Computed values

Within r2SCAN + transition-state theory, O-site vacancy in a low-density amorphous InGaZnO4 model (4.75 g/cm³) (realization no. 6 of the 168-atom cell) (remark: a learned potential made the glass; not checked against measurements) is found to have an activation energy of the defect's diffusivity at charge +2, 100 to 400 °C of 1.71 eV and a log10 of the pre-exponential factor of the diffusion coefficient in cm²/s, q = +2, from 100 to 400 °C of -0.7.
Within r2SCAN + transition-state theory, interstitial H in amorphous In-Ga-Zn-O with an In:Ga:Zn atomic ratio of 2:1:3 (realization no. 3 of the 162-atom cell) (remark: a learned potential made the glass; the activation energy is too high, to judge by measurements) is found to have an activation energy of the defect's diffusivity at charge +1, 100 to 400 °C of 1.09 eV and a log10 of the pre-exponential factor of the diffusion coefficient in cm²/s, q = +1, from 100 to 400 °C of -1.1.
Within HISS + transition-state theory with r2SCAN prefactors, interstitial H in amorphous Ga-Zn oxide (Ga:Zn = 1:5) (150-atom sample no. 4) (remark: a learned potential made the glass; the activation energy is too high, to judge by measurements) is found to have an activation energy of the defect's diffusivity at charge +1, 100 to 400 °C of 1.06 eV and a log10 of the pre-exponential factor of the diffusion coefficient in cm²/s, q = +1, from 100 to 400 °C of -1.5.
Within HSE06 (relaxed in HSE06) + transition-state theory with r2SCAN prefactors, O vacancy in amorphous In–Ga–O with a cation ratio In:Ga of 1:5 (realization no. 6 of the 180-atom cell) (remark: a learned potential made the glass; not checked against measurements; corrected for the glass's own relaxation) is found to have an activation energy of the defect's diffusivity at charge +2, 100 to 400 °C of 1.96 eV and a log10 of the pre-exponential factor of the diffusion coefficient in cm²/s, q = +2, from 100 to 400 °C of -0.9.
H interstitial in an amorphous Ga-Zn mixed oxide (Ga:Zn = 1:2 by moles of metal) (realization no. 4 of the 156-atom cell) was studied in HISS + transition-state theory with r2SCAN prefactors (remark: a learned potential made the glass; the activation energy is too high, to judge by measurements), where its activation energy of the defect's diffusivity at charge +1, 100 to 400 °C equals 1.49 eV and its log10 of the pre-exponential factor of the diffusion coefficient in cm²/s, q = +1, from 100 to 400 °C equals -1.3.
Within HISS + transition-state theory with r2SCAN prefactors, V_O defect in amorphous In-Ga-Zn oxide, In/Ga/Zn = 1/4/1 (average over samples) (remark: a learned potential made the glass; not checked against measurements) is found to have an activation energy of the defect's diffusivity at charge +2, 100 to 400 °C of 1.76 eV.
O vacancy in amorphous In–Ga–O with a cation ratio In:Ga of 2:1 (realization no. 6 of the 180-atom cell) was studied in HSE06 + transition-state theory with r2SCAN prefactors (remark: a learned potential made the glass; not checked against measurements; corrected for the glass's own relaxation), where its activation energy of the defect's diffusivity at charge +2, 100 to 400 °C equals 1.59 eV and its log10 of the pre-exponential factor of the diffusion coefficient in cm²/s, q = +2, from 100 to 400 °C equals -1.2.
Within HISS + transition-state theory with r2SCAN prefactors, interstitial H in amorphous In-Ga-Zn-O with an In:Ga:Zn atomic ratio of 10:1:1 (realization no. 4 of the 177-atom cell) (remark: a learned potential made the glass; the activation energy is too high, to judge by measurements) is found to have an activation energy of the defect's diffusivity at charge +1, 100 to 400 °C of 1.54 eV and a log10 of the pre-exponential factor of the diffusion coefficient in cm²/s, q = +1, from 100 to 400 °C of -2.3.
Within HSE06 (relaxed in HSE06) + transition-state theory with r2SCAN prefactors, interstitial H in amorphous In-Ga-Zn oxide (In:Ga:Zn = 2:1:2) (mean over samples) (remark: a learned potential made the glass; the activation energy is too high, to judge by measurements) is found to have an activation energy of the defect's diffusivity at charge +1, 100 to 400 °C of 1.25 eV.
interstitial H in amorphous In-Ga-Zn oxide (In:Ga:Zn = 1:2:1) (171-atom sample no. 7) was studied in r2SCAN + transition-state theory (remark: a learned potential made the glass; the activation energy is too high, to judge by measurements), where its activation energy of the defect's diffusivity at charge +1, 100 to 400 °C equals 1.19 eV and its log10 of the pre-exponential factor of the diffusion coefficient in cm²/s, q = +1, from 100 to 400 °C equals -1.6.
Within r2SCAN + transition-state theory, interstitial H in amorphous In-Ga-Zn-O with an In:Ga:Zn atomic ratio of 4:2:3 (realization no. 6 of the 168-atom cell) (remark: a learned potential made the glass; the activation energy is too high, to judge by measurements) is found to have an activation energy of the defect's diffusivity at charge +1, 100 to 400 °C of 1.23 eV and a log10 of the pre-exponential factor of the diffusion coefficient in cm²/s, q = +1, from 100 to 400 °C of -1.0.
H interstitial in an amorphous Ga-Zn mixed oxide (Ga:Zn = 5:1 by moles of metal) (realization no. 4 of the 174-atom cell) was studied in r2SCAN + transition-state theory (remark: a learned potential made the glass; the activation energy is too high, to judge by measurements), where its activation energy of the defect's diffusivity at charge +1, 100 to 400 °C equals 1.54 eV and its log10 of the pre-exponential factor of the diffusion coefficient in cm²/s, q = +1, from 100 to 400 °C equals -0.7.
Within HISS + transition-state theory with r2SCAN prefactors, interstitial H in amorphous In-Ga-Zn-O with an In:Ga:Zn atomic ratio of 5:1:6 (average over samples) (remark: a learned potential made the glass; the activation energy is too high, to judge by measurements) is found to have an activation energy of the defect's diffusivity at charge +1, 100 to 400 °C of 1.16 eV.
interstitial H in amorphous Ga-Zn oxide (Ga:Zn = 2:1) (168-atom sample no. 5) was studied in DD-PBE0 + transition-state theory with r2SCAN prefactors (remark: a learned potential made the glass; the activation energy is too high, to judge by measurements), where its activation energy of the defect's diffusivity at charge +1, 100 to 400 °C equals 1.07 eV and its log10 of the pre-exponential factor of the diffusion coefficient in cm²/s, q = +1, from 100 to 400 °C equals -2.4.
O vacancy in amorphous In–Zn–O with a cation ratio In:Zn of 2:1 (realization no. 7 of the 168-atom cell) was studied in DD-PBE0 + transition-state theory with r2SCAN prefactors (remark: a learned potential made the glass; not checked against measurements; corrected for the glass's own relaxation), where its activation energy of the defect's diffusivity at charge +2, 100 to 400 °C equals 1.18 eV and its log10 of the pre-exponential factor of the diffusion coefficient in cm²/s, q = +2, from 100 to 400 °C equals -1.9.
Within DD-PBE0 + transition-state theory with r2SCAN prefactors, an O vacancy in amorphous In-Zn oxide (In:Zn = 5:1) (174-atom sample no. 1) (remark: a learned potential made the glass; not checked against measurements) is found to have an activation energy of the defect's diffusivity at charge +2, 100 to 400 °C of 1.22 eV and a log10 of the pre-exponential factor of the diffusion coefficient in cm²/s, q = +2, from 100 to 400 °C of -1.8.